DFT results

Compound & Space group & Method & ΔHf [eV atom⁻¹] & lab value \\
\hline
Mn3Se2S & Cmcm & r2SCAN+rVV10 & -0.98 & - \\
CrGaMnO5 & Cc, #9 & r2SCAN+U & -2.06 & - \\
TmFeNi3B4 & Pmn21 & PBE & -0.46 & - \\
F6KP & Cmc21, #36 & r2SCAN & -3.01 & F6KP (phase not stated): formation enthalpy = -2337 kJ/mol \\
RbP2N3S & C2/m & r2SCAN+rVV10 & -0.80 & - \\
V2O5 & Fdd2 & r2SCAN & -2.43 & V2O5 (Pmmn): formation enthalpy = -373 kcal/mol, or -2.31 eV/atom (298 K) \\
Cu6Na2S5 & I-4m2, #119 & r2SCAN & -0.49 & - \\
AsGeOs4Ti2 & P4/mmm, #123 & r2SCAN & -0.25 & - \\
YNiPb2 & Cmcm & r2SCAN & -0.30 & - \\
Rh2Si & Fm-3m & PBE & -0.68 & - \\
AuNbO4Tl2 & Cm, #8 & r2SCAN+rVV10 & -1.53 & - \\
2H-BaMnO3 & P63/mmc & r2SCAN+U+rVV10 & -2.56 & - \\
F5HOP2 & P21/m, #11 & r2SCAN+rVV10 & -2.22 & - \\
AlOs2W & Fm-3m, #225 & r2SCAN & -0.18 & - \\
C14 MgZn2 & - & r2SCAN & -0.17 & formation enthalpy = -32.7 kJ/mol (MgZn2 type (C14), 298 K) \\
Cl4GaTl & I41/a, #88 & optB86b-vdW & -1.30 & - \\